Crystal  Symmetry  Theory  Result
RhTiRuO6  P-31c  HSE06  calculated minimum direct band gap 1.24 eV
Ba2PaSb3  C2/m, no. 12  HSE06  calculated minimum direct band gap 1.10 eV; calculated fundamental gap including spin–orbit effects 0.89 eV; calculated lowest direct energy gap with spin–orbit effects 1.00 eV
Ba2Mn(BO3)2  R-3m, no. 166  HSE06  calculated minimum direct band gap 5.06 eV
GdP5  P2_1/m, no. 11  HSE06  calculated minimum direct band gap 0.81 eV
TlPt(SO4)2  C2/m, no. 12  HSE06  calculated minimum direct band gap 2.90 eV
Tl4AtCl3  Cmmm, no. 65  HSE06  calculated minimum direct band gap 2.40 eV; calculated fundamental gap including spin–orbit effects 1.83 eV; calculated lowest direct energy gap with spin–orbit effects 1.83 eV
Sn3GeO5  P2_1, no. 4  GW (G0W0 from r²SCAN)  calculated minimum direct band gap 3.23 eV; quasi-particle pole strength at the valence band top 0.78; QP renormalization factor Z_CBM 0.80; calculated fundamental gap including spin–orbit effects 2.89 eV; calculated lowest direct energy gap with spin–orbit effects 3.20 eV
C4H9ClO2S  P2_1/c, no. 14  HSE06  calculated minimum direct band gap 6.10 eV; calculated fundamental gap including spin–orbit effects 6.09 eV